First-principles data

calcium zirconium carbide (CaZrC4) (space group P-1, triclinic) / DFT-LDA / density of states within about 0.4 eV of the Fermi energy: 0.231 states/eV per atom
hafnium nickel silicide (HfNiSi2) (space group Pmn2_1, orthorhombic), (001) plane strained biaxially by +1.5% / r²SCAN / density of states within about 0.2 eV of the Fermi energy: 0.281 states/eV per atom
Cd2Mn3O8 (space group C2/m) / WC / net magnetic moment μ: 0.69 μB per atom
TiSiC2 (space group P3m1, trigonal) / PET-OMat-S (machine-learned potential) / atomic volume: 11.9 A^3/atom
ordered GaP0.75Sb0.25 (space group R3m, rhombohedral), in the In4P3Sb lattice / GGA-PBEsol / mean nearest-neighbour distance: 2.544 Å / avg. NN distance at the Ga site (4 neighbors): 2.618 Å
Mg3ZnSi2O8 (space group R-3m), +1.6% biaxial strain in the (0001) plane / HSE06@PBE / calculated lowest direct band-gap energy E_dir: 5.114 eV
zinc oxide (space group F-43m, cubic) / B3LYP / calculated Eg: 2.36 eV; vs lab value: band gap 3.27 eV (zinc blende)
ordered Ta1.5Nb1.5C2 (space group P3m1, trigonal) / GGA-PBEsol (remark: doubtful: it includes the strain energy of another functional's geometry) / ΔEf: -0.65 eV per atom
anhydrite (CaSO4) (space group Cmcm), -3% biaxial strain in the (010) plane / GGA-PBEsol / wavenumber of the lowest-lying optical phonon at the Brillouin zone centre (negative if imaginary): 46.22 cm⁻¹ / mean clamped-ion dielectric constant: 2.803 / directionally averaged long-wavelength refractive index: 1.674; vs lab value: unstrained CaSO4 (Cmcm): refractive index 1.576 (at 589 nm); unstrained CaSO4 (anhydrite, Cmcm): electronic permittivity 2.5 (polycrystal, at optical frequencies)
neodymium zinc oxide (Nd2ZnO4) (space group I4/mmm, tetragonal) / GGA-PBE / net magnetic moment μ: 0.87 μB per atom
ordered Ni2Ge0.75Si0.25 (space group Imm2, orthorhombic), pressurized to 12 GPa / GGA-PBE / density of states within about 0.4 eV of the Fermi energy: 0.499 states/eV per atom
CuAu-ordered Ga0.5Al0.5N, (001) plane strained biaxially by +2% / vdW-DF / atomic volume: 11.8 A^3/atom